Computed values

Sc3InS6 (I41/amd, tetragonal)
functional: hybrid DFT (HSE06)
calculated bandgap energy: 1.83 eV